Calculated properties

VWIrAu (Pmmm)
functional: HSE12
remark: without LO-TO splitting
top zone-centre optical mode: 242 cm^-1

Rh4Bi4Se3S (R3), +1.6% uniaxial strain along [11-20], other dimensions held
functional: r2SCAN
remark: without LO-TO splitting
top zone-centre optical mode: 286 cm^-1

Al4SnSiSe2 (I-4)
functional: r2SCAN
mass density: 3.409 g/cm^3
average nearest-neighbor distance: 2.486 Å
a: 5.833 Å
c-axis length: 11.81 Å
average distance from Si to its 4 nearest neighbors: 2.435 Å
average distance from Sn to its 4 nearest neighbors: 2.597 Å

La6Cu2SiGeSe14 (P3)
functional: PET-MAD-S 1.6 (machine-learned potential)
average volume per atom: 25.8 Å³ per atom